Computed values

crystal; space group; case; functional; result
intermetallic IrNi₅; C2/m, monoclinic; -; r2SCAN-L; net spin moment 0.68 μB/atom
Y₂Mn₂Ga₂B (yttrium manganese gallium boride); C2/m, monoclinic; +1% biaxial strain in the (100) plane; DFT (r2SCAN); "density of electronic states g(E) within roughly 0.2 eV on either side of the Fermi level 0.597 states/eV per atom; E(ε) − E(0) 2.108 meV atom⁻¹; mean in-plane stress (negative in compression) 1.981 GPa"